Simulation summary

Calculations on monoclinic Zn2HfSnN4 (space group Pc) (4 GPa) with PBE yield an a of 5.439 Å, a length of lattice vector b of 6.726 Å, a cell length c of 5.885 Å, a crystallographic density Dx of 7.467 g/cm3, an average nearest-neighbour interatomic distance of 2.050 Å and a smallest first-neighbour distance of tin of 2.067 Å. Calculations on PtPdSe4 (space group P21/c) (-0.5% biaxial strain in the (001) plane) with rev-vdW-DF2 yield an a of 5.894 Å, a length of lattice vector b of 7.752 Å, a cell length c of 5.800 Å, a crystallographic density Dx of 7.737 g/cm3, an average nearest-neighbour interatomic distance of 2.445 Å and a smallest first-neighbour distance of selenium of 2.438 Å. Calculations on trigonal NiCo5Pd2 (space group P3m1) (+3% (0001) biaxial strain) with LDA yield an a of 2.610 Å, a cell length c of 15.82 Å, a crystallographic density Dx of 10.08 g/cm3, an average nearest-neighbour interatomic distance of 2.434 Å, a smallest first-neighbour distance of cobalt of 2.377 Å and a longest center-to-vertex distance in the Co coordination polyhedron of 2.610 Å. With PBEsol, we obtain for hexagonal Nb5P6 (space group P6_3/mcm) (-0.75% (0001) biaxial strain) an a of 5.963 Å, a cell length c of 11.61 Å, a crystallographic density Dx of 6.042 g/cm3, an average nearest-neighbour interatomic distance of 2.479 Å, a smallest first-neighbour distance of niobium of 2.478 Å and a longest center-to-vertex distance in the Nb coordination polyhedron of 2.576 Å.